Calculations on N replacing S (N(S)) (site 1 of 4) in WMo₂SnS₈ in P6̄m2, #187 (1 in every 24 substituted) with MACE-MPA-0 (machine-learned potential) (remark: doubtful: it includes the strain energy of another functional's geometry) yield a substitution energy of 2.45 eV.
Calculations on Sb replacing Nb (Sb(Nb)) (site 2 of 2) in Zr₃TaNb₂N₆ in P3m1, #156 (1 in every 8 substituted) with r2SCAN meta-GGA yield an a-axis length of 3.086 angstrom, a c of 16.69 angstrom, an average of the 6 shortest interatomic distances from the doping site of 2.413 angstrom and a relative change in volume per atom of 1.483 %.
Calculations on Pb replacing Na (Pb(Na)) (site 1 of 2) in Na₄TlI₅ in Immm, #71 (1 in every 12 substituted) with r2SCAN meta-GGA yield a net spin magnetization integrated over the cell of 1 μ_B and a maximum site-projected spin moment of 0.434 μ_B.
Calculations on a thin film exposing the (110) face of GaGe₂Bi (~8 Å thick) with WC yield a workfunction of 4.28 eV.
With HISS, we obtain for Zr₄CrZn₃ in P4/mmm, #123 a mean density of states in a window of roughly ±0.2 eV centred on EF of 0.575 states/eV per atom.
With DFT (PBEsol), we obtain for a neutral H-site vacancy (V(H)) in H₂MnSeO₅ in C2/c, #15 (36-atom supercell, elemental reference states) (remark: not the ground state) an energy of formation of 0.96 eV.
With HSE06 hybrid DFT, we obtain for the (100) surface of In4S3Se3 in C2 (4.9 Å film) a calculated energy gap of 1.49 eV.
Calculations on a neutral Re antisite on the W site (Re(W)) in W₂MoReS₈ in Imm2, #44 (24-atom supercell, elemental reference states) with rVV10 yield an energy of formation of 1.62 eV.